DFT results

At the derived from AMSET without the carriers' screening of phonons (r2SCAN's bands fitted to HSE06's, with spin-orbit coupling), and from the phonons' Boltzmann equation (r2SCAN+rVV10) level, In2TeS2 [I4_1md, tetragonal] shows a maximum p-type thermoelectric figure of merit at 900 K (κ_L scaled from 300 K) of 0.215.
At the derived from AMSET without the carriers' screening of phonons (r2SCAN's bands fitted to HSE06's, with spin-orbit coupling), and from the phonons' Boltzmann equation (r2SCAN) level, FeSi4P4 [P1, triclinic] shows a maximum p-type thermoelectric figure of merit at 900 K (κ_L scaled from 300 K) of 0.172.
At the derived from AMSET without the carriers' screening of phonons (r2SCAN's bands fitted to HSE06's, with spin-orbit coupling), and from the phonons' Boltzmann equation (r2SCAN) level, ZnCd2MgO4 [Imma, orthorhombic] shows a maximum p-type thermoelectric figure of merit at 900 K (κ_L scaled from 300 K) of 0.63.
At the derived from AMSET without the carriers' screening of phonons (r2SCAN's bands fitted to HSE06's, with spin-orbit coupling), and from the phonons' Boltzmann equation (r2SCAN+rVV10) level, AlZnPSe [R3m, rhombohedral] shows a maximum p-type thermoelectric figure of merit at 900 K (κ_L scaled from 300 K) of 0.288.
At the derived from AMSET without the carriers' screening of phonons (r2SCAN's bands fitted to HSE06's, with spin-orbit coupling), and from the phonons' Boltzmann equation (r2SCAN+rVV10) level, CdZn3S4 [P-43m] shows a maximum p-type thermoelectric figure of merit at 900 K (κ_L scaled from 300 K) of 0.42.
According to derived from AMSET without the carriers' screening of phonons (r2SCAN's bands fitted to HSE06's, with spin-orbit coupling), and from the phonons' Boltzmann equation (r2SCAN+rVV10), wurtzite MgSe [P63mc] has a maximum p-type thermoelectric figure of merit at 900 K (κ_L scaled from 300 K) of 0.099.
At the derived from AMSET without the carriers' screening of phonons (r2SCAN's bands fitted to HSE06's, with spin-orbit coupling), and from the phonons' Boltzmann equation (r2SCAN+rVV10) level, Ga2TeSe2 [I41md] shows a maximum p-type thermoelectric figure of merit at 900 K (κ_L scaled from 300 K) of 0.307.
According to derived from AMSET without the carriers' screening of phonons (r2SCAN's bands fitted to HSE06's, with spin-orbit coupling), and from the phonons' Boltzmann equation (r2SCAN+rVV10), ZnCd2Hg2Te5 [I-4m2, tetragonal] has a maximum p-type thermoelectric figure of merit at 900 K (κ_L scaled from 300 K) of 1.74.
According to derived from AMSET without the carriers' screening of phonons (r2SCAN's bands fitted to HSE06's, with spin-orbit coupling), and from the phonons' Boltzmann equation (r2SCAN), InZn2AgS4 [Pmn2_1, orthorhombic] (temperature: 300) has a maximum p-type thermoelectric figure of merit at 900 K (κ_L scaled from 300 K) of 0.562.
According to derived from AMSET without the carriers' screening of phonons (r2SCAN's bands fitted to HSE06's, with spin-orbit coupling), and from the phonons' Boltzmann equation (r2SCAN+rVV10), SnHfS3 [Pnma, orthorhombic] has a maximum p-type thermoelectric figure of merit at 900 K (κ_L scaled from 300 K) of 0.42.